Calculated properties

With rev-vdW-DF2//r²SCAN+rVV10, we obtain for the etch step (*N)2(*NH)Si(NH2) + HF(g) → (*N)2(*NH)SiF + NH3(g) (HF replacing NH2, with a neighbouring group of the surface as the proton's relay) on amorphous Si3N4 with NH2 and NH surface densities of 4.3 and 4.3 nm⁻² (at the Si that starts bonded to N at 1.71, N at 1.71, N at 1.81 and N at 1.85 Å, whose 1.71 Å bond breaks, 1.16 nm² cell) (remark: not checked against measurements; its edge-sharing tetrahedra may be unusually reactive; one patch of a glass that a learned potential made; one site of one small amorphous model; other bonds change too; the surface is metastable, as it has a lower form) a reaction energy (from the separated reactants to the separated products) of -0.89 eV, a reaction energy (from the separated reactants to the adsorbed products, before desorption) of -1.23 eV and a desorption energy of the gaseous product of 0.33 eV.